Simulation summary

Q: What does LAK + Landauer transport give for zinc at the (001) twist boundary (Σ5) of fcc rhodium (on Rh sites, solute coverage 2.77 atoms/nm²) (remark: the same calculation in r2SCAN missed its lab check on pure metals' clean boundaries; may not be converged)?
A: The segregation-induced change in GB specific resistance is 0.098 fΩ m², the specific resistance is 0.474 fΩ m², the electron reflection coefficient R (mean) is 53.2 % and the G/A (Landauer) is 1.123 ×10¹⁵ S/m².

Q: What does PBEsol + SOC + Landauer transport give for zinc at the Σ3 (111) coherent twin boundary with a [1-10] tilt axis in fcc iridium (on Ir sites, solute coverage 5.21 atoms/nm²) (remark: the same calculation in r2SCAN missed its lab check on pure metals' clean boundaries; may not be converged)?
A: The segregation-induced change in GB specific resistance is 0.527 fΩ m², the specific resistance is 0.665 fΩ m², the electron reflection coefficient R (mean) is 54.7 % and the G/A (Landauer) is 0.8234 ×10¹⁵ S/m².